Sc4Pd2ZnGa (space group R-3m) was studied in DFT-r2SCAN, where its absorption cross section per unit volume of a small sphere in water from 400 to 700 nm equals 21 μm²/μm³ and its absorption cross section per unit volume of a small sphere in water from 700 to 1350 nm equals 12 μm²/μm³. CrB-type YCo was studied in DFT-r2SCAN, where its largest local spin moment inside an integration sphere equals 1.48 μ_B. Within r2SCAN+rVV10, Y2CdCl8 (space group C2/m) is found to have a hole effective mass along b of 1.7 m₀, an effective mass of holes at an angle of 16° to [101] of 2.3 m₀ and a hole effective mass at 32 degrees from the crystallographic c direction of 12 m₀. Within DFT-r2SCAN, Y2Co2GeC (space group Immm) is found to have a ρλ product along the least favorable axis of 90.1 ×10⁻¹⁶ Ω m².